{"compound": "*CH2CHCH2 → *CH2CHCH + *H on the Co/Si-terminated CoSi(100) facet", "method": "RPBE//rev-vdW-DF2", "remark": "not checked against measurements", "Δ_rE for separately adsorbed species [eV]": 0.59}
{"compound": "reaction MoH((CH3)3CN)2Cl* → Mo((CH3)3CN)2Cl* + H* on Mo(110)", "method": "rev-vdW-DF2", "remark": "this method puts whole depositions too far uphill; a ligand is bound by another atom than usual", "Δ_rE for separately adsorbed species [eV]": 0.36}
{"compound": "elementary step Al(iPr-MeAMD)(CH3)* → Al(CH3)* + iPr-MeAMD* over NiAl(110) with mixed Al/Ni termination", "system": "iPr-amd: N,N'-diisopropylacetamidinate", "method": "RPBE//rev-vdW-DF2", "remark": "this method puts whole depositions too far uphill", "Δ_rE for separately adsorbed species [eV]": 0.49}
{"compound": "amorphous Si3N4 with 4.3 NH2 and 4.3 NH per nm²", "system": "reaction NH2* + CF3COOH → O2CCF3* + NH3, 1.16 nm² cell", "method": "r2SCAN+rVV10", "remark": "not checked against measurements; its edge-sharing tetrahedra may be unusually reactive; one patch of a glass that a learned potential made; the slab has a lower form", "ΔE_r for forming the adsorbed products from the non-interacting reactants [eV]": -1.30, "reaction energy to the fully separated products, referenced to the separated reactants [eV]": -0.80, "by-product desorption energy [eV]": 0.50}
{"compound": "CHC* dissociation to C2* + H* over the hexagonal MoSi2(10-11) surface with Si termination", "method": "r2SCAN+rVV10//rev-vdW-DF2", "remark": "not checked against measurements", "Δ_rE for separately adsorbed species [eV]": 1.03}
{"compound": "reaction Zn(iPr-amd)* → Zn* + iPr-amd* on Co(0001)", "system": "iPr-amd: N,N'-diisopropylacetamidinate", "method": "rev-vdW-DF2", "remark": "this method puts whole depositions too far uphill", "Δ_rE for separately adsorbed species [eV]": -0.22}
{"compound": "SiBCN (amorphous, 8 at% H, model formula Si28B24N54C8H10)", "system": "reaction Si-N + H2 → Si-H + H-N of one molecule with one Si-N bond, minimum from a search over such bonds", "method": "PBE0-D3(BJ) on r2SCAN+rVV10 geometries", "remark": "the same calculation in r2SCAN+rVV10 missed its lab check on reaction energies; the glass is a bond-switching model; this glass's gap and easiest reactions may be those of defects", "reaction energy ΔE referenced to the isolated molecule and the bare glass, negative if favorable [eV]": -1.97}
{"compound": "the reaction RhF6* + AlH2* → RhF5* + AlH2F* on Rh(111)", "method": "RPBE//rev-vdW-DF2", "remark": "this method puts whole depositions too far uphill; a bond is so stretched that an adsorbate may be little more than its pieces", "Δ_rE for separately adsorbed species [eV]": -3.03}
{"compound": "reaction SiC* → C* + Si* on Si-terminated C54-TiSi2(111)", "method": "rev-vdW-DF2", "remark": "not checked against measurements; the surface itself rearranges", "Δ_rE for separately adsorbed species [eV]": 0.58}
{"compound": "*Al(CH2CHCH2)Cl → *Al(CH2CHCH2) + *Cl on the Al/Rh-terminated RhAl(110) facet", "method": "r2SCAN+rVV10//rev-vdW-DF2", "remark": "this method puts whole depositions too far uphill", "Δ_rE for separately adsorbed species [eV]": 0.43}
{"compound": "amorphous HfO2 with 6.7 OH per nm²", "system": "reaction O-[C3H9Si]* + HfCpCl3 → O-Hf(C5H5)Cl2* + [C3H9Si]Cl (HfCpCl3 = trichloro(cyclopentadienyl)hafnium) at a full inhibitor layer of (dimethylamino)trimethylsilane (bound by SiMe3(NMe2) + H* → SiC3H9* + C2H7N; 2.5 per nm²), 1.19 nm² cell", "method": "ωB97M-V//r2SCAN+rVV10", "remark": "not checked against measurements; one patch of a glass that a learned potential made", "reaction energy to the fully separated products, referenced to the separated reactants [eV]": 0.36}
{"compound": "reaction CH2CH(O)CHCH* + O* → CH2CH(O)CHC* + OH* on the Ir(111) surface", "method": "optB88-vdW//rev-vdW-DF2", "remark": "not checked against measurements", "Δ_rE for separately adsorbed species [eV]": -0.11}
{"compound": "*SiH2Cl2 → *SiHCl2 + *H on the Si/Ti-terminated Ti5Si3(0001) facet", "method": "r2SCAN+rVV10//rev-vdW-DF2", "remark": "not checked against measurements; run without spin, with rev-vdW-DF2's change with spin added; the program warned about an electronic state", "Δ_rE for separately adsorbed species [eV]": -1.27}
{"compound": "the reaction CH3NC* → CH2NC* + H* on Ru(0001)", "method": "r2SCAN+rVV10//rev-vdW-DF2", "remark": "not checked against measurements", "Δ_rE for separately adsorbed species [eV]": -0.03}
{"compound": "a-SiO2 with a surface OH coverage of 4.1 per nm²", "system": "reaction [C2H3O2]* + Ru(PhEt)(Et-chd) → [C2H3O2]Ru(PhEt)* + Et-chd (Ru(PhEt)(Et-chd) = (1-ethyl-1,4-cyclohexadiene)(ethylbenzene)ruthenium) at a full inhibitor layer of acetic acid (bound by AcOH + OH* → C2H3O2* + H2O; 3.4 per nm²), cell footprint 1.45 nm²", "method": "rev-vdW-DF2//r2SCAN+rVV10", "remark": "not checked against measurements; one patch of a glass that a learned potential made; the slab has a lower form", "reaction energy to the fully separated products, referenced to the separated reactants [eV]": 2.24}
{"compound": "clean (111) facet of Cu", "system": "reaction EtI → C2H4I* + H* (by C-H scission; EtI = iodoethane), cell footprint 0.88 nm²", "method": "RPBE//r2SCAN+rVV10", "remark": "not checked against measurements", "ΔE_r for forming the adsorbed products from the non-interacting reactants, with the surface annealed [eV]": 1.22}
{"compound": "H-capped silicon (100)-(2×1) surface, one H on each atom of the dimers", "system": "reaction Si-H* + HfCp2Me2 → Si-Hf(C5H5)2Me* + CH4 (HfCp2Me2 = bis(cyclopentadienyl)dimethylhafnium), cell footprint 1.18 nm²", "method": "r2SCAN+rVV10", "remark": "not checked against measurements", "ΔE_r for forming the adsorbed products from the non-interacting reactants [eV]": -1.18, "reaction energy to the fully separated products, referenced to the separated reactants [eV]": -1.00, "by-product desorption energy [eV]": 0.17}
{"compound": "SiH2Cl2_ads → SiHCl2_ads + H_ads step on the Ru/Si-terminated surface of CsCl-type RuSi(110)", "method": "optB88-vdW//rev-vdW-DF2", "remark": "not checked against measurements", "Δ_rE for separately adsorbed species [eV]": -0.08}
{"compound": "dissociation of adsorbed IrF5 into adsorbed IrF4 and an adsorbed F atom on Si-terminated IrSi(011) (axes b < a < c)", "method": "RPBE//rev-vdW-DF2", "remark": "this method puts whole depositions too far uphill", "Δ_rE for separately adsorbed species [eV]": -1.95}
{"compound": "hydroxylated bixbyite In2O3(111) with 3.4 bridging OH/nm²", "system": "reaction OH* + CF3COOH → O2CCF3* + H2O (surface group's replacement), cell cross-section 1.78 nm² parallel to the surface", "method": "rev-vdW-DF2//r2SCAN+rVV10", "remark": "not checked against measurements; the product isn't quite the equation's", "reaction energy with both reactants and products at infinite separation [eV]": -0.77, "E_rxn with the gaseous product still adsorbed, relative to the separated reactants [eV]": -1.58, "product desorption energy [eV]": 0.81}
{"compound": "P-doped silica glass (PSG, atomic P/Si = 1/8, Si32P4O74 supercell)", "system": "reaction P-O + NH3 → P-NH2 + H-O of one molecule with one P-O bond, local geometry of one site selected for a low transition state: P–O 1.58 Å, P–O–P 132°, 4 O nearest neighbours at the attacked P, 2 P at the leaving O", "method": "r2SCAN on r2SCAN+rVV10 geometries", "remark": "the same calculation in r2SCAN+rVV10 missed its lab check on reaction energies; the glass is a bond-switching model", "reaction energy ΔE referenced to the isolated molecule and the bare glass, negative if favorable [eV]": 0.07}
{"compound": "dissociation of adsorbed SiH2CH2CHCH2 into adsorbed SiHCH2CHCH2 and an adsorbed H atom on Si-terminated PtSi(011) (axes b < a < c)", "method": "r2SCAN+rVV10//rev-vdW-DF2", "remark": "not checked against measurements", "Δ_rE for separately adsorbed species [eV]": -0.66}
{"compound": "otherwise H-terminated GaN(0001) with one Si atom substituted at the nearest equivalent top-layer site not bonded to the reaction site", "system": "reaction CH3* + H* → CH4(g) (recombinative desorption) at two neighbouring top atoms (Ga-CH3 and Ga-H), 3/4 ML H, 1.05 nm² supercell", "method": "r2SCAN+rVV10", "remark": "not checked against measurements", "ΔE_r to the adsorbed product state, prior to desorption [eV]": 2.21}
{"compound": "*Al(CH3)2Cl2 → *Al(CH3)2Cl + *Cl on the Al/Ir-terminated IrAl(110) facet", "method": "rev-vdW-DF2", "remark": "this method puts whole depositions too far uphill", "Δ_rE for separately adsorbed species [eV]": -0.57}
{"compound": "*COH → *CO + *H on NiSi2(111) (Si-terminated)", "method": "optB88-vdW//rev-vdW-DF2", "remark": "not checked against measurements", "Δ_rE for separately adsorbed species [eV]": -0.71}
{"compound": "the reaction SiH3Cl* → SiH2Cl* + H* on Co/Si-terminated CoSi2(110)", "method": "rev-vdW-DF2", "remark": "not checked against measurements", "Δ_rE for separately adsorbed species [eV]": -0.92}
{"compound": "CH3CC* dissociation to CH2CC* + H* at the (110) surface of tungsten", "method": "rev-vdW-DF2", "remark": "not checked against measurements", "Δ_rE for separately adsorbed species [eV]": 0.13}
{"compound": "strained Si0.75Ge0.25(001)-(2×1):H, lattice-matched in plane to Si (strain −1.0%)", "system": "reaction SiH2(g) + H* → SiH3* (insertion in a surface bond) at a surface Si atom, cell cross-section 2.36 nm² parallel to the surface", "method": "ωB97M-V//r2SCAN+rVV10 with a CCSD(T) cluster correction", "remark": "not checked against measurements; a structure isn't fully relaxed; one random arrangement of the alloy", "energy of reaction, from isolated reactants to product [eV]": -2.74}
{"compound": "the reaction Al(acac)I2* → Al(acac)I* + I* on Al-terminated θ-CuAl2(001)", "system": "acac: acetylacetonate", "method": "RPBE//rev-vdW-DF2", "remark": "this method puts whole depositions too far uphill; an adsorbate has partly split; the surface itself rearranges", "Δ_rE for separately adsorbed species [eV]": -0.22}
{"compound": "step RuO3(OH)* + H* → RuO3* + H2O* on RuAl(100) with Al termination", "method": "rev-vdW-DF2", "remark": "this method puts whole depositions too far uphill", "Δ_rE for separately adsorbed species [eV]": 0.98}
{"compound": "4H-SiC(0001), with one H on each top Si atom", "system": "reaction Mo(CO)6 → Mo(CO)5* + CO, 0.98 nm² cell", "method": "r2SCAN+rVV10", "remark": "not checked against measurements; on the hexagonally stacked one of this polytype's two terraces", "ΔE_r for forming the adsorbed products from the non-interacting reactants [eV]": 0.79, "reaction energy to the fully separated products, referenced to the separated reactants [eV]": 0.94, "by-product desorption energy [eV]": 0.15}
{"compound": "pristine MgO(100)", "system": "etch step *Mg + *OH + HCl(g) → *Mg-Cl + H2O(g) (HCl turning OH into H2O; once the site has reacted with 1 HCl), computational cell spanning 1.41 nm² in the surface plane", "method": "r2SCAN+rVV10", "remark": "not checked against measurements; the product is barely a minimum", "energy of reaction from infinitely separated reactants to surface-bound products prior to desorption [eV]": 0.28, "desorption energy of the gas-phase product [eV]": 0.30}